* LaTiSb₂ (#129), V_{Ti}×, 32-atom supercell: PBEsol density of electronic states g(E) within roughly 0.4 eV on either side of the Fermi level 0.781 states/eV per atom
* Zr4NbN5 (R-3m), neutral Nb-on-Zr antisite (site 1 of 2), 30-atom cell: HSE06 density of electronic states g(E) within roughly 0.4 eV on either side of the Fermi level 0.247 states/eV per atom
* VTaO4 (P21/c): LDA density of electronic states g(E) within roughly 0.4 eV on either side of the Fermi level 0.400 states/eV per atom, spin polarization near EF 80.81 %, maximum site-projected spin moment 1.665 μ_B
* Ti₃In (#223), Cd_{In}, substituted fraction x = 1/8: HSE06 density of electronic states g(E) within roughly 0.4 eV on either side of the Fermi level 0.919 states/eV per atom
* Zr₃O (#167), Pb_{Zr}, substituted fraction x = 1/24: HSE06 density of electronic states g(E) within roughly 0.4 eV on either side of the Fermi level 0.388 states/eV per atom
* TaMo₇N₈ (#8), V_{Mo}× (site 4 of 5), 32-atom supercell: HSE06 density of electronic states g(E) within roughly 0.4 eV on either side of the Fermi level 0.317 states/eV per atom
* V₃W₂Al (#123), Ge_{Al}, substituted fraction x = 1/4: PBEsol (remark: doubtful: the average over energy may be far from the value at the Fermi level itself, and can even change the other way) density of electronic states g(E) within roughly 0.4 eV on either side of the Fermi level 0.835 states/eV per atom
* TaSn₂S₄Se₂ (#12): HSE06+D3(BJ) density of electronic states g(E) within roughly 0.4 eV on either side of the Fermi level 0.172 states/eV per atom
* BaYP₂O₈ (#164): LDA density of electronic states g(E) within roughly 0.4 eV on either side of the Fermi level 0.755 states/eV per atom
* W2N3 (Cm), neutral W interstitial, 30-atom cell: PBEsol (remark: doubtful: the average over energy may be far from the value at the Fermi level itself, and can even change the other way) density of electronic states g(E) within roughly 0.4 eV on either side of the Fermi level 0.239 states/eV per atom
* Mg₂IrAl₃ (#194), Al_{Mg}×, 36-atom supercell: OFR2 density of electronic states g(E) within roughly 0.4 eV on either side of the Fermi level 0.385 states/eV per atom
* Au₂Zn₃ (#164), Pd_{Au}, substituted fraction x = 1/18: HISS density of electronic states g(E) within roughly 0.4 eV on either side of the Fermi level 0.302 states/eV per atom
* La₂Mo₂O₇ (#141), Cl_{O} (next to 2 Mo), substituted fraction x = 1/28: r2SCAN density of electronic states g(E) within roughly 0.4 eV on either side of the Fermi level 0.212 states/eV per atom, spin polarization near EF 99.96 %, total magnetic moment per cell 17 μ_B, maximum site-projected spin moment 1.445 μ_B
* RhPt3 (Pm-3m), Pd substituting for Pt, 16.7% Pd: PBEsol density of electronic states g(E) within roughly 0.4 eV on either side of the Fermi level 1.576 states/eV per atom
* anti-NiAs-type niobium nitride, H_{N}, substituted fraction x = 1/18: LDA density of electronic states g(E) within roughly 0.4 eV on either side of the Fermi level 0.308 states/eV per atom
* 1T-VSe2 (P-3m1), Te substituting for Se, 1 in 18: HSE06+D3(BJ) density of electronic states g(E) within roughly 0.4 eV on either side of the Fermi level 0.255 states/eV per atom, spin polarization near EF 41.95 %, total magnetic moment per cell 10.19 μ_B, maximum site-projected spin moment 1.617 μ_B